Simulation summary

With DFT-PBEsol, we obtain for Pr$_2$Zn$_4$AsSe$_3$S$_2$ (R3m) a density of 5.51 g/cm³, an energy above competing phases of 50 meV/atom and a states at Fermi level of 0.12 per eV per atom.